Simulation summary

crystal; space group; case; functional; remark; result
Al3Sc; Pm-3m; isolated 1.3 nm thick (110) slab, thickness 9 atomic layers, two Al-terminated surfaces, plus an ordered top-side H adlayer, areal density 4.2 at./nm², T = 300 K, I ∥ [1-10]; PBEsol on rescaled r2SCAN geometries; not checked against measurements; "Sharvin conductance per unit width with E_F shifted by -0.2 eV 7.95 G₀/nm; Sharvin conductance per unit width with E_F shifted by -0.1 eV 8.02 G₀/nm; Sharvin conductance per unit width with E_F shifted by +0.1 eV 7.34 G₀/nm; Sharvin conductance per unit width with E_F shifted by +0.2 eV 7.45 G₀/nm"
hydroxylated monoclinic HfO2(001), with 7.6 bridging OH per nm²; -; "reaction O-H* + O-Ta(NMe2)4* → (O)2Ta(NMe2)3* + HNMe2 (later ligand exchange; following O-H* + Ta(NMe2)5 → O-Ta(NMe2)4* + HNMe2; the grafted Ta is bonded to two O and one OH of the surface), 1.06 nm² cell"; RPBE//r2SCAN+rVV10; not checked against measurements; "reaction energy to the separated products, at the best site found -2.36 eV; surface reaction energy before desorption of the gaseous product -0.94 eV"
Si vacancy with added H near the interface of amorphous SiO2 on amorphous InGaZnO4; -; 1.8 angstroms inside the SiO2 (amorphous) from interface 1; HISS; "one site in one model; the defect moves or rebonds away from this site; includes a wider rearrangement of the stack; an unsure charge correction; the passivant doesn't stay bonded at the defect; not checked against measurements"; energy gain on capture of a free H atom (positive if bound) without change of the charge state -3 5.87 eV
β-phase ZrF4(100) with a single added ZrF4 unit; -; reaction Zr* + 4 F* + 4 HBr(g) → ZrBr4(g) + 4 HF(g) at the added Zr atom (originally bonded to 6 F), 1.54 nm² surface cell; HSE06-D3(BJ)//r2SCAN+rVV10; r2SCAN+rVV10 missed its lab check on which materials etch; overall reaction energy per atom removed 2.04 eV